DFT results

HSE06 ΔSCF on r²SCAN+rVV10 geometries predicts that a C atom (bonded to 3 H and In, and to Hf of the surface) of intact adsorbed InMe3 on a-HfO2 with F coverage of 6.7 nm⁻² (θ = 0.84 nm⁻²) (remark: not checked against measurements; one small patch, and a learned potential made the glass; the surface is metastable, as it has a lower form) has a C 1s core-level shift (CLS) referenced to C with 3 H and one In as bonded neighbors in the free TMIn molecule of -0.08 eV.
PBEsol ΔSCF on r²SCAN+rVV10 geometries gives a C atom (bonded to H and 2 C; one of 5 alike) of intact adsorbed aniline on hydroxylated (-111) surface of monoclinic ZrO2 with 4.5 bridging OH groups per nm² (θ = 0.75 nm⁻²) (remark: not checked against measurements; a bond of the surface opens) a C 1s BE shift vs. C bound to H and 2 C in aniline vapor, averaged over 5 such atoms of -0.64 eV.
PBEsol ΔSCF on r²SCAN+rVV10 geometries predicts that a C atom (bonded to 2 F and C; one of 2 alike) of intact adsorbed hexafluorobutadiene on bare, unpassivated (101) surface of the anatase polymorph of TiO2 (θ = 0.86 nm⁻²) (remark: not checked against measurements; at best metastable, as a reacted form is lower; less sure, as electrons probably drifted into a level that the hole pulls down) has a C 1s core-electron binding energy shift (ΔCEBE) relative to C bound to 2 F and C in an isolated C4F6 molecule of -0.33 eV.
PBEsol ΔSCF on r²SCAN+rVV10 geometries predicts that a C atom (in C6H14NSi; bonded to 3 H and C; one of 4 alike) of reacted SiH3(NiPr2) (split into C6H14NSi (on O and Ru) and 3 × H (on Ru)) on Ru(0001)-(2×2) with 0.25 ML of O in hcp sites (θ = 0.99 nm⁻²) (remark: not checked against measurements; other products may be lower; the hole is probably overscreened in this small cell) has a work-function-corrected C 1s BE shift (adsorbate-free surface Φ added) relative to C bonded to 3 H and C in gas-phase SiH3(NiPr2) of -0.56 eV.
PBEsol ΔSCF on r²SCAN+rVV10 geometries gives a C atom (in C6H18HfN3; bonded to 3 H and N; C-N 1.48 Å; one of 5 alike) of the adsorbed product of the step Hf(NMe2)4 → Hf(NMe2)3* + NMe2* on bare AlN(10-10) (coverage 1.08 per nm²) (remark: not checked against measurements; the product may have lower forms) a core-level C 1s binding-energy shift relative to C bonded to 3 H and N in gaseous Hf(NMe2)4, a mean over 8 such atoms of -0.12 eV.
RPBE ΔSCF on r²SCAN+rVV10 geometries gives a C atom (bonded to H and 2 C, and to 2 Ta of the surface) of intact adsorbed hexafluoroacetylacetone (enol) on uncovered (110) face of tantalum (θ = 0.81 nm⁻²) (remark: not checked against measurements) a core-level C 1s binding-energy shift (relative to C bonded to H and 2 C in gaseous Hhfac, after adding the adsorbate-free surface's work function) of -2.45 eV.
r²SCAN ΔSCF on r²SCAN+rVV10 geometries predicts that a C atom (in C9H24N3Zr; bonded to 2 H, N, C and Zr) of reacted Zr(NEtMe)4 (split into C9H24N3Zr (on Mo and O) and C3H8N (on Mo)) on Mo(110) with half a monolayer of O adsorbed at three-fold hollows in a (2×1) pattern (θ = 0.55 nm⁻²) (remark: not checked against measurements; other products may be lower) has a core-level C 1s binding-energy shift (relative to C bonded to 2 H, N and C in gaseous Zr(NEtMe)4, after adding the adsorbate-free surface's work function) of 0.24 eV, an initial-state part of the C 1s shift (relative to C bonded to 2 H, N and C in gaseous Zr(NEtMe)4, after adding the adsorbate-free surface's work function) of 2.30 eV and a final-state (screening) part of the C 1s shift (relative to C bonded to 2 H, N and C in gaseous Zr(NEtMe)4, after adding the adsorbate-free surface's work function) of -2.06 eV.
PBEsol ΔSCF on r²SCAN+rVV10 geometries gives a C atom (in C4H11NSi; bonded to 2 H, N and C; one of 2 alike) of the adsorbed product of the step O-SiH2(NEt2)* + H → O-SiH(NEt2)* + H2 (earlier: SiH2(NEt2)2 binds at O-H and loses NEt2 as HNEt2) on (101) face of alpha-cristobalite SiO2 carrying 4.9 hydroxyls per square nanometre as single silanols (θ = 0.61 nm⁻²) (remark: not checked against measurements; the product may have lower forms) a shift in C 1s binding energy relative to C bonded to 2 H, N and C in gas-phase SiH2(NEt2)2 (BDEAS) of 0.00 eV.
r²SCAN ΔSCF on r²SCAN+rVV10 geometries predicts that a C atom (bonded to H and 2 C; one of 4 alike) of intact adsorbed HfCp(NMe2)3 on clean β-Ga2O3(010) slab (θ = 0.73 nm⁻²) (remark: not checked against measurements; the surface is metastable, as it has a lower form; partly dissociated, with a bond stretched by over 18%; a bond of the surface opens) has a C 1s XPS chemical shift vs. C bonded to H, 2 C and Hf in the free HfCp(NMe2)3 molecule of -0.64 eV, an initial-state part of the C 1s shift (relative to C bonded to H, 2 C and Hf in gaseous HfCp(NMe2)3) of 0.15 eV and a C 1s final-state (relaxation) shift relative to C bonded to H, 2 C and Hf in gas-phase CpHf(NMe2)3 of -0.79 eV.
PBEsol ΔSCF on r²SCAN+rVV10 geometries predicts that a C atom (in a molecule with no bond to the surface; bonded to H, N and 2 C; one of 2 alike) of intact adsorbed SiH3(NiPr2) on OH-terminated amorphous Al2O3 (7.2 OH nm⁻²) (θ = 0.90 nm⁻²) (remark: not checked against measurements; one small patch, and a learned potential made the glass; the surface is metastable, as it has a lower form) has a core-level C 1s binding-energy shift (relative to C bonded to H, N and 2 C in gaseous SiH3(NiPr2)) of -0.53 eV.
HSE06 ΔSCF gives a C atom (bonded to 1 C at 1.66 Å and 3 Si at 1.91 to 1.94 Å; bonded to the added C; 6.4 Å into the 4H-SiC from the interface at the Si face (0001) of 4H-SiC) at C on Si's site (charge 0; 5.8 Å into the 4H-SiC from the interface at the Si face (0001) of 4H-SiC) in a stack of SiO2 on the polar faces of 4H-SiC (remark: atoms' shifts narrowly missed their lab check; one small model of the interface) a C 1s CLS vs. the mean BE inside defect-free 4H-SiC of 0.63 eV.
RPBE ΔSCF on r²SCAN+rVV10 geometries gives a C atom (bonded to 3 H and C; 4.2 Å above the adsorbate-free surface's top heavy atom) of intact adsorbed ZnEt2 on uncovered (110) face of tungsten (θ = 0.88 nm⁻²) (remark: not checked against measurements; at best metastable, as a reacted form is lower; a charge-transfer final state, so the main line may lie higher) a C 1s core-level shift vs. C bonded to 3 H and C in gaseous DEZ (adsorbate-free surface work function added) of -1.26 eV.
RPBE ΔSCF on r²SCAN+rVV10 geometries gives a C atom (bonded to H and 2 C; one of 5 alike) of intact adsorbed aniline on bare TiN(100) (coverage 0.86 per nm²) (remark: not checked against measurements) a core-level C 1s binding-energy shift (relative to C bonded to H and 2 C in gaseous aniline, a mean over 5 such atoms, after adding the adsorbate-free surface's work function) of -2.10 eV.
r²SCAN ΔSCF on r²SCAN+rVV10 geometries predicts that a C atom (in C4H14N3Ti; bonded to 3 H and N; one of 4 alike) of the adsorbed product of the step N-Ti(NMe2)3* + NH3 → N-Ti(NH2)(NMe2)2* + HNMe2 (earlier: Ti(NMe2)4 binds at N-H and loses NMe2 as HNMe2) on Si3N4(0001) (β phase, NH2: 6.0 nm⁻², NH: 6.0 nm⁻²) (θ = 0.67 nm⁻²) (remark: not checked against measurements; the product may have lower forms) has a shift of the C 1s binding energy relative to C bonded to 3 H and N in gaseous Ti(NMe2)4, mean over 8 alike atoms of -1.00 eV, an initial-state part of the C 1s shift (relative to C bonded to 3 H and N in gaseous Ti(NMe2)4, a mean over 8 such atoms) of -0.08 eV and a final-state (screening) part of the C 1s shift (relative to C bonded to 3 H and N in gaseous Ti(NMe2)4, a mean over 8 such atoms) of -0.92 eV.
PBEsol ΔSCF on r²SCAN+rVV10 geometries gives a C atom (in C2H5; bonded to 3 H and C) of reacted ZnEt2 (split into C2H5Zn (on C and Si) and C2H5 (on Si)) on bare 4H-SiC(11-20) (coverage 0.93 per nm²) (remark: not checked against measurements; other products may be lower) a shift in C 1s core-electron binding energy from that of C bonded to 3 H and C in gas-phase ZnEt2 of -0.20 eV.
PBEsol ΔSCF on r²SCAN+rVV10 geometries gives a C atom (in C4H11O3P; bonded to 2 H, C and P) of reacted BuPO3H2 (bonded to the surface, from which Cl came loose) on Cl-terminated Si(100)-(2×1) (one Cl per dimer atom) (θ = 0.42 nm⁻²) (remark: not checked against measurements; other products may be lower) a core-level C 1s binding-energy shift (relative to C bonded to 2 H, C and P in gaseous BuPO3H2) of 0.20 eV.
PBEsol ΔSCF on r²SCAN+rVV10 geometries predicts that a C atom (bonded to 2 H, N and C; one of 4 alike) of intact adsorbed SiH2(NEt2)2 on uncovered (111) face of copper (θ = 0.67 nm⁻²) (remark: not checked against measurements) has a core-level C 1s binding-energy shift (relative to C bonded to 2 H, N and C in gaseous SiH2(NEt2)2, after adding the adsorbate-free surface's work function) of -0.41 eV.
PBEsol ΔSCF on r²SCAN+rVV10 geometries gives a C atom (bonded to 3 H and N; one of 10 alike) of intact adsorbed Ta(NMe2)5 on bare cubic TaN(100), distorted (coverage 0.65 per nm²) (remark: not checked against measurements; the thin slab distorts; the surface is metastable, as it has a lower form; partly dissociated, with a bond stretched by over 18%; the slab is probably too thin, so it may be 0.4 eV off) a C 1s binding energy plus the adsorbate-free surface's work function, minus the 1s binding energy of C bonded to 3 H and N in gas-phase Ta(NMe2)5 of -1.25 eV.